Calculated properties

| compound | case | functional | remark | BDE at 0 K [eV] |
|---|---|---|---|---|
| the gas-phase dissociation CrO2(OH)(OtBu) → CrO(OH)(OtBu) + O | - | r²SCAN-D4//ωB97X-D3(BJ) | not checked against measurements; the double hybrid and the other functionals disagree | 5.23 |
| gas-phase dissociation SeMe(tBu) → SeMe + tBu | - | PBE0-D3(BJ)//ωB97X-D3(BJ) | not checked against measurements | 2.35 |
| gas-phase dissociation RhCp(CO)(NCMe) → RhCp(NCMe) + CO | NCMe: acetonitrile | PBE0-D3(BJ)//ωB97X-D3(BJ) | not checked against measurements | 1.84 |
| gas-phase dissociation GeF(hmds) → Ge(hmds) + F | hmds: bis(trimethylsilyl)amido | B2GP-PLYP-D3(BJ)//ωB97X-D3(BJ) | not checked against measurements | 5.53 |
| the gas-phase dissociation Cu(acac)(py) → Cu(py) + acac | acac: acetylacetonato, py: pyridine | r²SCAN-D4//ωB97X-D3(BJ) | not checked against measurements | 4.16 |
| the gas-phase dissociation AsCl2(NiPr2) → AsCl(NiPr2) + Cl | - | ωB97M-V//ωB97X-D3(BJ) | not checked against measurements | 3.34 |
| gas-phase dissociation BMe2(NC4H8) → BMe(NC4H8) + CH3 | ligand: pyrrolidino | ωB97M-V//ωB97X-D3(BJ) | not checked against measurements | 4.48 |
| gas-phase dissociation YH(NMe2)2 → YH(NMe2) + NMe2 | - | B2GP-PLYP-D3(BJ)//ωB97X-D3(BJ) | not checked against measurements | 3.73 |
| gas-phase dissociation TeCl(OSiMe3) → Te(OSiMe3) + Cl | - | r²SCAN-D4//ωB97X-D3(BJ) | not checked against measurements | 2.73 |
| reaction Co(CO)2(NO)(OH2)(g) → Co(CO)2(NO)(g) + H2O(g) | - | CCSD(T)//ωB97X-D3(BJ) | not checked against measurements; some of this molecule's thresholds have a large triples correction | 0.62 |
| reaction Mn(CO)4(g) → Mn(CO)3(g) + CO(g) | - | CCSD(T)//ωB97X-D3(BJ) | not checked against measurements; some of this molecule's thresholds have a large triples correction; a ground state's spin is unsure; spin-contaminated | 1.46 |
| the gas-phase dissociation TeH(OtBu) → TeH + OtBu | - | CCSD(T)//ωB97X-D3(BJ) | not checked against measurements | 2.17 |
| gas-phase dissociation FeCpMe(CO)2 → FeCp(CO)2 + CH3 | - | r²SCAN-D4//ωB97X-D3(BJ) | not checked against measurements | 1.74 |
| gas-phase dissociation LaH(tBu)2 → La(tBu)2 + H | - | ωB97M-V//ωB97X-D3(BJ) | not checked against measurements | 3.04 |
| gas-phase dissociation Sc(NMe2)2(OH) → Sc(NMe2)(OH) + NMe2 | - | ωB97M-V//ωB97X-D3(BJ) | not checked against measurements | 3.73 |
| gas-phase dissociation TiH(iPr)3 → Ti(iPr)3 + H | - | r²SCAN-D4//ωB97X-D3(BJ) | not checked against measurements | 2.89 |
| gas-phase dissociation BMe3(PMe3) → BMe3 + PMe3 | - | ωB97M-V//ωB97X-D3(BJ) | not checked against measurements | 0.66 |
| gas-phase dissociation CoCp(PMe3) → CoCp + PMe3 | - | PBE0-D3(BJ)//ωB97X-D3(BJ) | not checked against measurements | 2.02 |
| the gas-phase dissociation HfCl3(OAc) → HfCl3 + OAc | - | CCSD(T)//ωB97X-D3(BJ) | not checked against measurements | 5.79 |
| the gas-phase dissociation NiH(dmamp) → NiH + dmamp | dmamp: 1-dimethylamino-2-methyl-2-propoxo | r²SCAN-D4//ωB97X-D3(BJ) | not checked against measurements | 3.74 |
| gas-phase dissociation AsCl2(OiPr) → AsCl(OiPr) + Cl | - | ωB97M-V//ωB97X-D3(BJ) | not checked against measurements | 3.41 |
| gas-phase dissociation CoCp(PF3) → CoCp + PF3 | - | PBE0-D3(BJ)//ωB97X-D3(BJ) | not checked against measurements | 1.90 |
| the gas-phase dissociation Ni(OH)(iPr-amd) → Ni(iPr-amd) + OH | iPr-amd: N,N'-diisopropylacetamidinato | B2GP-PLYP-D3(BJ)//ωB97X-D3(BJ) | not checked against measurements | 3.41 |
| gas-phase dissociation LaEt3 → LaEt2 + C2H5 | - | B2GP-PLYP-D3(BJ)//ωB97X-D3(BJ) | not checked against measurements | 2.68 |
| gas-phase dissociation Mo(CO)5(py) → Mo(CO)4(py) + CO | py: pyridine | B2GP-PLYP-D3(BJ)//ωB97X-D3(BJ) | not checked against measurements | 1.63 |
| gas-phase dissociation MnMe(CO)3 → MnMe(CO)2 + CO | - | CCSD(T)//ωB97X-D3(BJ) | not checked against measurements; some of this molecule's thresholds have a large triples correction; a ground state's spin is unsure | 1.26 |
| gas-phase Pd(OH)(CF3COCHCOCF3) → Pd(OH) + CF3COCHCOCF3 | hfac: hexafluoroacetylacetonato | PBE0-D3(BJ)//ωB97X-D3(BJ) | not checked against measurements | 3.02 |
| gas-phase dissociation MgPhCl → MgCl + Ph | - | PBE0-D3(BJ)//ωB97X-D3(BJ) | not checked against measurements | 2.90 |
| the gas-phase dissociation Y(OEt)3 → Y(OEt)2 + OEt | - | B2GP-PLYP-D3(BJ)//ωB97X-D3(BJ) | not checked against measurements; a structure keeps a stray imaginary mode | 4.71 |
| the gas-phase dissociation Y(OH)(OiPr)2 → Y(OiPr)2 + OH | - | PBE0-D3(BJ)//ωB97X-D3(BJ) | not checked against measurements | 5.04 |
| reaction Cr(C2H4)(CO)5(g) → Cr(CO)5(g) + C2H4(g) | - | PBE0-D3(BJ)//ωB97X-D3(BJ) | not checked against measurements | 1.17 |
| gas-phase dissociation Cu(acac)(C2Me2) → Cu(acac) + MeC≡CMe | C2Me2: 2-butyne, acac: acetylacetonato | B2GP-PLYP-D3(BJ)//ωB97X-D3(BJ) | not checked against measurements | 1.75 |